Computed values

The Ca_Hf–H_i center in m-HfO2 (charge 0, spin 1/2, about C1 symmetry) was studied in r2SCAN on HSE06 geometries (remark: this charge is never the stable one), where its net spin magnetization summed over all Ca sites equals 0.01 electrons, its net spin magnetization summed over all H sites equals 0.00 electrons, its net spin magnetization summed over all Hf sites equals -0.04 electrons and its net spin magnetization summed over all O sites equals 1.03 electrons. Ca on Zr's site next to Cl on O's site in monoclinic ZrO2 [P21/c] (charge -2, spin 1/2, on the O site with 3 Zr at a mean 2.09 Å, about C1 symmetry) was studied in r2SCAN on HSE06 geometries, where its net spin magnetization summed over all Ca sites equals 0.00 electrons, its net spin magnetization summed over all Cl sites equals 0.01 electrons, its net spin magnetization summed over all O sites equals 0.28 electrons and its net spin magnetization summed over all Zr sites equals 0.71 electrons. Ca on Ga's site next to In on Ga's site in β-Ga2O3 [C2/m] (charge +1, spin 1, on the Ga site with 6 O at a mean 2.00 Å and the Ga site with 6 O at a mean 2.00 Å, about C1 symmetry) was studied in HSE06 hybrid DFT, where its net spin magnetization summed over all Ca sites equals 0.00 electrons, its net spin magnetization summed over all Ga sites equals -0.03 electrons, its net spin magnetization summed over all In sites equals 0.00 electrons and its net spin magnetization summed over all O sites equals 2.03 electrons.